DFT results

formula  system  theory  remark  initial-state O 1s core-level shift (CLS) from the mean O binding energy in the defect-free film [eV]  defect-induced initial-state shift in the O 1s binding energy of the same atom [eV]
amorphous InGaZnO4  O atom (bonded to 1 In, 2 Ga and 1 Zn; 3.64 Å from the defect) at interstitial H (charge -1; as a hydroxyl; nearest metals Ga at 2.5 Å, In at 2.7 Å, In at 2.9 Å, In at 2.9 Å and Zn at 3.0 Å)  r2SCAN  not checked against measurements; a learned potential made the glass; it may ionize in a larger cell; metals trap two of the electrons, and in HSE06 such forms are almost never as stable as charge +1; includes a lasting rearrangement of the glass; without the cell's charged background, about 0.2 eV higher per unit of positive charge; with the core hole its sign may differ  0.72  0.44